Task: estimate the r²SCAN result for AgAlCuPt in #123 (periodic 1/1 multilayer).
Answer: density of electronic states g(E) within roughly 0.4 eV on either side of the Fermi level 0.266 states/eV per atom

Task: estimate the PBE+D3(BJ) result for an ultrathin sheet of ordered AlSe$_{0.5}$S$_{0.5}$ (two stacked monolayers, same orientation, selenium over hollow sites) (remark: doubtful).
Answer: ionization energy 5.83 eV